First-principles data

the gas-phase dissociative electron attachment e⁻ + SnHEt2 → SnEt2⁻ + H by PBE0-D3(BJ)//ωB97X-D3(BJ) (remark: not checked against measurements) -> thermochemical threshold at 0 K 1.12 eV
the gas-phase ion-pair formation e⁻ + Ir(hfac)(C2H4)2 → Ir(hfac)(C2H4)⁻ + C2H4⁺ + e⁻, hfac: hexafluoroacetylacetonato by ωB97M-V//ωB97X-D3(BJ) (remark: not checked against measurements) -> thermochemical threshold at 0 K 10.62 eV
gas-phase dissociative electron attachment e⁻ + FeCpMe(CO) → FeCp(CO)⁻ + CH3 by B2GP-PLYP-D3(BJ)//ωB97X-D3(BJ) (remark: not checked against measurements) -> thermochemical threshold at 0 K 1.30 eV
gas-phase dissociative electron attachment e⁻ + Pd(acac) → Pd⁻ + acac, acac: acetylacetonato by r2SCAN-D4//ωB97X-D3(BJ) (remark: not checked against measurements) -> thermochemical threshold at 0 K 2.25 eV
reaction ZrOF2(g) + e⁻ → ZrF2(g) + O⁻(g) by ωB97M-V//ωB97X-D3(BJ) (remark: not checked against measurements; a ground state's spin is unsure) -> thermochemical threshold at 0 K 6.00 eV
the gas-phase dissociative electron attachment e⁻ + Co(O)H → CoH⁻ + O by PBE0-D3(BJ)//ωB97X-D3(BJ) (remark: not checked against measurements; a ground state's spin is unsure) -> thermochemical threshold at 0 K 3.23 eV
gas-phase ion-pair formation e⁻ + Mo(NMe2) → Mo⁺ + NMe2⁻ + e⁻ by PBE0-D3(BJ)//ωB97X-D3(BJ) (remark: not checked against measurements) -> thermochemical threshold at 0 K 8.91 eV
gas-phase dissociative ionization e⁻ + YH(OEt)2 → YH(OEt)⁺ + OEt + 2 e⁻ by B2GP-PLYP-D3(BJ)//ωB97X-D3(BJ) (remark: not checked against measurements; a structure keeps a stray imaginary mode) -> thermochemical threshold at 0 K 10.61 eV
gas-phase dissociative electron attachment e⁻ + Si(allyl)H3 → Si(allyl)H2 + H⁻ by CCSD(T)//ωB97X-D3(BJ) (remark: not checked against measurements) -> thermochemical threshold at 0 K 3.30 eV
electron-induced dipolar dissociation of gaseous GeCl3(OH) into GeCl3⁺ and OH⁻ by ωB97M-V//ωB97X-D3(BJ) (remark: not checked against measurements) -> thermochemical threshold at 0 K 10.89 eV
gas-phase dissociative ionization e⁻ + ZrMeF → ZrF⁺ + CH3 + 2 e⁻ by B2GP-PLYP-D3(BJ)//ωB97X-D3(BJ) (remark: not checked against measurements; a ground state's spin is unsure) -> thermochemical threshold at 0 K 9.62 eV
the gas-phase dissociative ionization e⁻ + AlMe(tBu) → Al(tBu) + CH3⁺ + 2 e⁻ by CCSD(T)//ωB97X-D3(BJ) (remark: not checked against measurements) -> thermochemical threshold at 0 K 11.67 eV
the gas-phase ion-pair formation e⁻ + BH2(OiPr) → BH(OiPr)⁺ + H⁻ + e⁻ by ωB97M-V//ωB97X-D3(BJ) (remark: not checked against measurements) -> thermochemical threshold at 0 K 9.56 eV
Se(NCO)⁻ formation by electron attachment to gas-phase SeH(NCO) with loss of a neutral hydrogen atom by PBE0-D3(BJ)//ωB97X-D3(BJ) (remark: not checked against measurements) -> thermochemical threshold at 0 K 0.39 eV
gas-phase dissociative electron attachment e⁻ + ScH(NHMe)2 → ScH(NHMe) + NHMe⁻ by B2GP-PLYP-D3(BJ)//ωB97X-D3(BJ) (remark: not checked against measurements) -> thermochemical threshold at 0 K 3.77 eV
RuF3⁻ formation by electron attachment to gas-phase RuHF3 with loss of a neutral hydrogen atom by PBE0-D3(BJ)//ωB97X-D3(BJ) (remark: not checked against measurements; a ground state's spin is unsure) -> thermochemical threshold at 0 K -0.65 eV